Calculated properties

LiBiSnCl6 [P-31c] by r²SCAN+rVV10 → average Bader volume of Li 3.7 Å³, average Bader volume of Bi 20.3 Å³, average Bader volume of Sn 22.4 Å³, average Bader volume of Cl 31.9 Å³
SrAsO3 [Cm] by DFT (r2SCAN) → average Bader volume of Sr 18.1 Å³, average Bader volume of As 13.6 Å³, average Bader volume of O 16.7 Å³
orthorhombic CsLu2Cu3Se5 (cesium lutetium copper selenide) [Cmcm] by DFT (r2SCAN) → average Bader volume of Cs 33.0 Å³, average Bader volume of Lu 14.3 Å³, average Bader volume of Cu 14.9 Å³, average Bader volume of Se 29.5 Å³
Sm2Rh3Ge5 [Ibam] by DFT (r2SCAN) → average Bader volume of Sm 18.2 Å³, average Bader volume of Rh 19.4 Å³, average Bader volume of Ge 17.2 Å³
orthorhombic La-Ni-Ir compound La2Ni5Ir5 [Pmmm] by DFT (r2SCAN) → average Bader volume of La 18.9 Å³, average Bader volume of Ni 11.6 Å³, average Bader volume of Ir 18.7 Å³
monoclinic LiPb2PdO6 (lithium lead palladium oxide) [P21/c] by DFT (r2SCAN) → average Bader volume of Li 3.1 Å³, average Bader volume of Pb 15.5 Å³, average Bader volume of Pd 10.5 Å³, average Bader volume of O 12.3 Å³
Pd6SnTeS [I4mm] by DFT (r2SCAN) → average Bader volume of Pd 16.6 Å³, average Bader volume of Sn 15.5 Å³, average Bader volume of Te 24.2 Å³, average Bader volume of S 19.3 Å³
tetragonal RbNaPa2S5 (rubidium sodium protactinium sulfide) [I4/mcm] by r²SCAN+rVV10 → average Bader volume of Rb 28.0 Å³, average Bader volume of Na 9.5 Å³, average Bader volume of Pa 19.0 Å³, average Bader volume of S 28.8 Å³
hexagonal CeIrGeH [P-6m2] by DFT (r2SCAN) → average Bader volume of Ce 18.5 Å³, average Bader volume of Ir 21.2 Å³, average Bader volume of Ge 18.7 Å³, average Bader volume of H 4.1 Å³
cubic Cu-Ag-Bi compound Cu4AgBi [F-43m] by DFT (r2SCAN) → average Bader volume of Cu 12.8 Å³, average Bader volume of Ag 17.3 Å³, average Bader volume of Bi 21.7 Å³
triclinic Li5Rh3O8 (lithium rhodium oxide) [P-1] by DFT (r2SCAN) → average Bader volume of Li 3.0 Å³, average Bader volume of Rh 10.9 Å³, average Bader volume of O 12.2 Å³
triclinic CuCo2(PO4)2 [P-1] by r²SCAN+U → average Bader volume of Cu 11.1 Å³, average Bader volume of Co 10.2 Å³, average Bader volume of P 2.7 Å³, average Bader volume of O 13.5 Å³
monoclinic Na2SrMg(PO4)2 [P21/c] by DFT (r2SCAN) → average Bader volume of Na 8.0 Å³, average Bader volume of Sr 16.3 Å³, average Bader volume of Mg 4.6 Å³, average Bader volume of P 2.7 Å³, average Bader volume of O 14.9 Å³
rhombohedral NpO2F2 [R-3m] by r²SCAN+rVV10 → average Bader volume of Np 14.2 Å³, average Bader volume of O 17.0 Å³, average Bader volume of F 12.8 Å³
tetragonal Hf-Rh-In compound HfRhIn5 [P4/mmm] by DFT (r2SCAN) → average Bader volume of Hf 17.8 Å³, average Bader volume of Rh 20.7 Å³, average Bader volume of In 22.5 Å³
monoclinic RaMnOsO6 (radium manganese osmium oxide) [C2] by r²SCAN+U → average Bader volume of Ra 29.6 Å³, average Bader volume of Mn 6.8 Å³, average Bader volume of Os 10.4 Å³, average Bader volume of O 14.5 Å³
monoclinic BaZrSi2O7 [C2] by DFT (r2SCAN) → average Bader volume of Ba 22.8 Å³, average Bader volume of Zr 10.6 Å³, average Bader volume of Si 2.9 Å³, average Bader volume of O 15.6 Å³
rhombohedral Ta-V-Sn compound Ta3V3Sn2 [R32] by DFT (r2SCAN) → average Bader volume of Ta 18.2 Å³, average Bader volume of V 12.6 Å³, average Bader volume of Sn 21.8 Å³
Ca2CoWO6 [P21/c] by r²SCAN+U → average Bader volume of Ca 11.3 Å³, average Bader volume of Co 9.0 Å³, average Bader volume of W 8.4 Å³, average Bader volume of O 12.7 Å³
monoclinic Ca3Zr2SnN6 (calcium zirconium tin nitride) [C2/m] by DFT (r2SCAN) → average Bader volume of Ca 11.5 Å³, average Bader volume of Zr 10.8 Å³, average Bader volume of Sn 12.4 Å³, average Bader volume of N 15.1 Å³
tetragonal Mn3O4 (manganese oxide) [I41/amd] by r²SCAN+U → average Bader volume of Mn 9.3 Å³, average Bader volume of O 12.8 Å³
Mg2RuIn [Immm] by DFT (r2SCAN) → average Bader volume of Mg 6.5 Å³, average Bader volume of Ru 34.1 Å³, average Bader volume of In 24.1 Å³
KNiInF6 [P-31c] by r²SCAN+U → average Bader volume of K 20.7 Å³, average Bader volume of In 11.4 Å³, average Bader volume of Ni 8.9 Å³, average Bader volume of F 16.4 Å³
C13H15AlN2 [P-1] by r²SCAN+rVV10 → average Bader volume of N 13.5 Å³, average Bader volume of H 6.7 Å³, average Bader volume of Al 4.6 Å³, average Bader volume of C 11.4 Å³
monoclinic AuSb2P [Cm] by DFT (r2SCAN) → average Bader volume of Au 23.3 Å³, average Bader volume of Sb 23.8 Å³, average Bader volume of P 21.6 Å³
KMnNpTe3 [P21/m] by r²SCAN+rVV10 → average Bader volume of K 22.5 Å³, average Bader volume of Mn 15.9 Å³, average Bader volume of Np 23.6 Å³, average Bader volume of Te 47.9 Å³
monoclinic La2Br5 (lanthanum bromide) [P21/m] by r²SCAN+rVV10 → average Bader volume of La 23.4 Å³, average Bader volume of Br 34.9 Å³
Rb2NaEuF6 [I4/m] by DFT (r2SCAN) → average Bader volume of Rb 25.9 Å³, average Bader volume of Na 7.9 Å³, average Bader volume of Eu 14.8 Å³, average Bader volume of F 17.1 Å³
orthorhombic TiVS2 (titanium vanadium sulfide) [Pmma] by DFT (r2SCAN) → average Bader volume of Ti 10.3 Å³, average Bader volume of V 10.6 Å³, average Bader volume of S 21.1 Å³
hexagonal BaGa12O19 (barium gallium oxide) [P63mc] by DFT (r2SCAN) → average Bader volume of Ba 21.2 Å³, average Bader volume of Ga 7.4 Å³, average Bader volume of O 11.9 Å³
NaBeCl3 [P-1] by r²SCAN+rVV10 → average Bader volume of Na 10.0 Å³, average Bader volume of Be 1.8 Å³, average Bader volume of Cl 34.1 Å³
HoCr4Al8 [I4/mmm] by DFT (r2SCAN) → average Bader volume of Ho 17.0 Å³, average Bader volume of Cr 16.8 Å³, average Bader volume of Al 15.7 Å³